Simulation summary

formula, system, functional, remark, mean cation Bader charge in cation plane 1 [e], mean cation Bader charge in cation plane 2 [e], mean cation Bader charge in cation plane 3 [e], mean cation Bader charge in cation plane 4 [e], mean cation Bader charge in cation plane 5 [e], mean cation Bader charge in cation plane 6 [e]
polar o-phase (Pca21) HfO₂ (001) layer between two grounded Si-terminated WSi₂ (001) contacts, "8 cation planes thick, tetragonal WSi2 strained to fit the film, abrupt single-domain model, polarization counted from cubic fluorite, planes counted from the interface that the polarization points away from", r²SCAN+rVV10, not checked against measurements, 2.54, 2.66, 2.66, 2.66, 2.66, 2.66
(111)-oriented polar orthorhombic Hf₀.₅Zr₀.₅O₂ (space group Pca2_1) between short-circuited (0001)-oriented ruthenium electrodes, "6 cation planes thick, ordered alloy, hcp Ru strained to fit the film, abrupt single-domain model, polarization counted from cubic fluorite, with Si in place of all the outermost cations at its top interface, polarized away from the top interface, planes counted from the interface that the polarization points away from", r²SCAN+rVV10, not checked against measurements; the film became distorted at an interface, 2.99, 2.67, 2.67, 2.67, 2.67, 2.52
polar Pca2_1 Hf₀.₅Zr₀.₅O₂(001) slab between the Ti faces of two TiN(111) electrodes shorted together, "8 cation planes thick, ordered alloy, rock-salt TiN strained to fit the film, abrupt single-domain model, polarization counted from cubic fluorite, with 1 O removed for each outermost cation at its top interface, polarized toward the top interface, planes counted from the interface that the polarization points away from", r²SCAN+rVV10, not checked against measurements, 2.18, 2.67, 2.67, 2.67, 2.67, 2.66
a shorted capacitor of tetragonal (P4mm) KNbO3 (001) between TiC(001) electrodes, "16 cation planes thick, ending in NbO2 below and KO above, rock-salt TiC strained to fit the film, abrupt single-domain model, polarized away from the top interface, planes counted from the interface that the polarization points away from", r²SCAN+rVV10, not checked against measurements; the electrode is strained by up to 8.1%, 0.80, 2.86, 0.83, 2.87, 0.83, 2.87
polar Pca2_1 HfO₂(001) slab between the B faces of two TiB₂(0001) electrodes shorted together, "abrupt single-domain model, 8 cation planes across the film, AlB₂-type TiB₂ lattice-matched to the film by strain, polarization (cubic fluorite reference) pointing toward higher plane numbers", r²SCAN+rVV10, not checked against measurements, 2.57, 2.65, 2.65, 2.65, 2.65, 2.66
(001)-oriented polar orthorhombic Hf₀.₅Zr₀.₅O₂ (space group Pca2_1) between short-circuited (110)-oriented tungsten electrodes, "8 cation planes thick, ordered alloy, bcc W strained to fit the film, abrupt single-domain model, polarization counted from cubic fluorite, with 1/2 N added for each outermost cation at its top interface, polarized toward the top interface, planes counted from the interface that the polarization points away from", r²SCAN+rVV10, not checked against measurements, 2.45, 2.67, 2.67, 2.67, 2.67, 2.67
(001)-oriented polar orthorhombic Hf₀.₅Zr₀.₅O₂ (space group Pca2_1) between short-circuited (110)-oriented molybdenum electrodes, "8 cation planes thick, ordered alloy, bcc Mo strained to fit the film, abrupt single-domain model, polarization counted from cubic fluorite, with 1 O removed for each outermost cation at its top interface, polarized toward the top interface, planes counted from the interface that the polarization points away from", r²SCAN+rVV10, not checked against measurements, 2.42, 2.67, 2.67, 2.67, 2.67, 2.67
short-circuited NiSi₂(111)/wz-AlN(0001)/NiSi₂(111) heterostructure with each electrode terminated by its Si plane, "8 cation planes thick, fluorite-type NiSi2 strained to fit the film, abrupt single-domain model, planes counted from the interface that the polarization points away from", r²SCAN+rVV10, not checked against measurements; the electrode is strained by up to 5.8%; an electrode reconstructed, 2.39, 2.40, 2.40, 2.40, 2.40, 2.40
wurtzite Al₀.₆₇Sc₀.₃₃N(0001) thin-film capacitor with its top and bottom Pt(111) electrodes shorted together, "fcc platinum constrained to the film's in-plane cell, ordered alloy 12 cationic layers thick with minority cations along zigzag chains, one domain, sharp interfaces, polarization directed away from the electrode next to the first layer", r²SCAN+rVV10, not checked against measurements, 2.23, 2.23, 2.23, 2.23, 2.23, 2.23
tetragonal (P4mm) BaTiO₃(001) sandwiched between RuO₂-terminated SrRuO₃(001) electrodes under short-circuit conditions, "17 cation planes thick, ending in BaO, cubic perovskite SrRuO3 strained to fit the film, abrupt single-domain model, with Sr in place of all the outermost cations at its top interface, polarized away from the top interface, planes counted from the interface that the polarization points away from", r²SCAN+rVV10, not checked against measurements, 1.63, 2.30, 1.56, 2.30, 1.56, 2.30
a shorted capacitor of polar (Pca21) Hf0.5Zr0.5O2 (111) between Al(111) electrodes, "6 cation planes thick, ordered alloy, fcc Al strained to fit the film, abrupt single-domain model, polarization counted from cubic fluorite, planes counted from the interface that the polarization points away from", r²SCAN+rVV10, not checked against measurements, 2.60, 2.67, 2.67, 2.67, 2.67, 2.47
polar Pca2_1 Hf₀.₅Zr₀.₅O₂(001) slab between the O faces of two RuO₂(100) electrodes shorted together, "8 cation planes thick, ordered alloy, rutile RuO2 strained to fit the film, abrupt single-domain model, polarization counted from cubic fluorite, polarized from bottom to top, with one O moved from the film's outermost layer into the electrode at the bottom interface, one per 79 Å², neutral cell, planes counted from the interface that the polarization points away from", r²SCAN+rVV10, not checked against measurements; the film became distorted at an interface, 2.65, 2.67, 2.67, 2.67, 2.67, 2.67
polar o-phase (Pca21) Hf₀.₅Zr₀.₅O₂ (001) layer between two grounded Si-terminated CoSi₂ (001) contacts, "6 cation planes thick, ordered alloy, fluorite-type CoSi2 strained to fit the film, abrupt single-domain model, polarization counted from cubic fluorite, planes counted from the interface that the polarization points away from", r²SCAN+rVV10, not checked against measurements; the electrode is strained by up to 5.1%, 2.59, 2.67, 2.67, 2.67, 2.66, 2.30
short-circuited IrO₂(101)/wz-AlN(0001)/IrO₂(101) heterostructure with each electrode terminated by its O plane, "8 cation planes thick, rutile IrO2 strained to fit the film, single domain, polarized from bottom to top, with one N moved from the film's outermost layer into the electrode at the top interface, one per 50 Å², neutral cell, planes counted from the interface that the polarization points away from", r²SCAN+rVV10, not checked against measurements; an electrode reconstructed; the vacancy moved or changed its form; the defect is spread over several sites, 2.42, 2.40, 2.40, 2.40, 2.40, 2.40
shorted ferroelectric capacitor with P4mm BaTiO₃(001) meeting the terminal Ru plane of RuAl(001) at both interfaces, "t_FE = 17 cation layers, BaO-terminated, RuAl (CsCl type) strained to the FE lattice, sharp interfaces, single domain, layer index starting at the interface at the tail of P", r²SCAN+rVV10, not checked against measurements; the electrode is strained by up to 5.9%, 1.44, 2.27, 1.56, 2.29, 1.56, 2.29
short-circuited Pd(001)/PbTiO₃(001)/Pd(001) capacitor with a tetragonal P4mm film, "17 cation planes thick, ending in PbO, fcc Pd strained to fit the film, abrupt single-domain model, planes counted from the interface that the polarization points away from", r²SCAN+rVV10, not checked against measurements, 1.39, 2.29, 1.43, 2.30, 1.43, 2.30
tetragonal (P4mm) BaTiO₃(001) sandwiched between MoO₂-terminated SrMoO₃(001) electrodes under short-circuit conditions, "17 cation planes thick, ending in BaO, cubic perovskite SrMoO3 strained to fit the film, abrupt single-domain model, planes counted from the interface that the polarization points away from", r²SCAN+rVV10, not checked against measurements, 1.56, 2.28, 1.56, 2.30, 1.56, 2.30
wurtzite Al₀.₆₇Sc₀.₃₃N(0001) thin-film capacitor with its top and bottom Pd(111) electrodes shorted together, "fcc palladium constrained to the film's in-plane cell, ordered alloy 8 cationic layers thick with minority cations along zigzag chains, one domain, sharp interfaces, polarization directed away from the electrode next to the first layer", r²SCAN+rVV10, not checked against measurements, 2.22, 2.23, 2.23, 2.23, 2.23, 2.23
short-circuited TiN(001)/PbTiO₃(001)/TiN(001) heterostructure with PbTiO₃ in the tetragonal P4mm phase, "16 cation planes thick, ending in TiO2 below and PbO above, rock-salt TiN strained to fit the film, abrupt single-domain model, polarized away from the top interface, planes counted from the interface that the polarization points away from", r²SCAN+rVV10, not checked against measurements; the electrode is strained by up to 8.1%, 1.32, 2.25, 1.42, 2.27, 1.42, 2.28
short-circuited Pt(001)/PbTiO₃(001)/Pt(001) capacitor with a tetragonal P4mm film, "17 cation planes thick, ending in PbO, fcc Pt strained to fit the film, abrupt single-domain model, with La in place of all the outermost cations at its top interface, polarized away from the top interface, planes counted from the interface that the polarization points away from", r²SCAN+rVV10, not checked against measurements, 2.08, 2.30, 1.42, 2.30, 1.43, 2.29
short-circuited HfN(111)/wz-AlN(0001)/HfN(111) heterostructure with each electrode terminated by its Hf plane, "8 cation monolayers, rocksalt HfN epitaxially strained to the film, atomically sharp interfaces, monodomain, layers counted along P", r²SCAN+rVV10, not checked against measurements, 2.38, 2.40, 2.40, 2.40, 2.40, 2.40
wurtzite AlN(0001) thin-film capacitor with its top and bottom W(110) electrodes shorted together, "8 cation planes thick, bcc W strained to fit the film, abrupt single-domain model, polarized from bottom to top, with one N moved from the film's outermost layer into the electrode at the top interface, one per 42 Å², neutral cell, planes counted from the interface that the polarization points away from", r²SCAN+rVV10, not checked against measurements, 2.39, 2.40, 2.40, 2.40, 2.40, 2.40
wurtzite AlN(0001) thin-film capacitor with its top and bottom Cu(110) electrodes shorted together, "sharp-interface monodomain model, 8 cation planes numbered from tail to head of P, Cu (fcc, Fm-3m) strained to the film's in-plane cell", r²SCAN+rVV10, not checked against measurements, 2.41, 2.41, 2.41, 2.41, 2.41, 2.41
short-circuited RuO₂(100)/wz-AlN(0001)/RuO₂(100) heterostructure with each electrode terminated by its O plane, "8 cation planes thick, rutile RuO2 strained to fit the film, single domain, planes counted from the interface that the polarization points away from", r²SCAN+rVV10, not checked against measurements; an electrode reconstructed; an interface reacted, 2.42, 2.40, 2.40, 2.40, 2.40, 2.40
"shorted capacitor of (0001)-oriented wurtzite-type AlN with (001)-oriented, MoO₂-terminated SrMoO₃ electrodes", "8 cation planes thick, cubic perovskite SrMoO3 strained to fit the film, single domain, planes counted from the interface that the polarization points away from", r²SCAN+rVV10, not checked against measurements; an electrode reconstructed; an interface reacted, 2.39, 2.40, 2.40, 2.40, 2.40, 2.40
short-circuited Ag(001)/KNbO₃(001)/Ag(001) capacitor with a tetragonal P4mm film, "16 cation planes thick, ending in NbO2 below and KO above, fcc Ag strained to fit the film, abrupt single-domain model, polarized toward the top interface, reached by spontaneous reversal from the opposite polarity, planes counted from the interface that the polarization points away from", r²SCAN+rVV10, not checked against measurements, 2.68, 0.84, 2.80, 0.83, 2.82, 0.83
wurtzite AlN(0001) thin-film capacitor with its top and bottom Mo(110) electrodes shorted together, "8 cation planes thick, bcc Mo strained to fit the film, abrupt single-domain model, polarized from bottom to top, with one N moved from the film's outermost layer into the electrode at the top interface, one per 42 Å², neutral cell, planes counted from the interface that the polarization points away from", r²SCAN+rVV10, not checked against measurements, 2.38, 2.40, 2.40, 2.40, 2.40, 2.39
short-circuited WN(0001)/AlN(0001)/WN(0001) capacitor with a wurtzite film and N-terminated electrodes, "t = 8 cation planes, WN (NiAs type) strained to film, abrupt, single-domain, planes numbered along +P", r²SCAN+rVV10, not checked against measurements; an electrode reconstructed, 2.40, 2.40, 2.40, 2.40, 2.40, 2.40
wurtzite AlN(0001) thin-film capacitor with its top and bottom Ni(111) electrodes shorted together, "sharp-interface monodomain model, 8 cation planes numbered from tail to head of P, Ni (fcc, Fm-3m) strained to the film's in-plane cell", r²SCAN+rVV10, not checked against measurements, 2.39, 2.40, 2.40, 2.40, 2.40, 2.40
a shorted capacitor of wurtzite GaN (0001) between Ta-ended TaN(111) electrodes, "8 cation planes thick, rock-salt TaN strained to fit the film, single domain, planes counted from the interface that the polarization points away from", r²SCAN+rVV10, not checked against measurements; an interface reacted, 1.61, 1.61, 1.62, 1.62, 1.62, 1.62
short-circuited NbN(111)/wz-AlN(0001)/NbN(111) heterostructure with each electrode terminated by its N plane, "8 cation monolayers, rocksalt NbN epitaxially strained to the film, atomically sharp interfaces, monodomain, layers counted along P", r²SCAN+rVV10, not checked against measurements; an electrode reconstructed, 2.41, 2.40, 2.40, 2.40, 2.40, 2.40
shorted ferroelectric capacitor with P4mm PbTiO₃(001) meeting the terminal Co plane of CoAl(001) at both interfaces, "t_FE = 17 cation layers, PbO-terminated, CoAl (CsCl type) strained to the FE lattice, sharp interfaces, single domain, layer index starting at the interface at the tail of P", r²SCAN+rVV10, not checked against measurements, 1.35, 2.30, 1.43, 2.30, 1.43, 2.30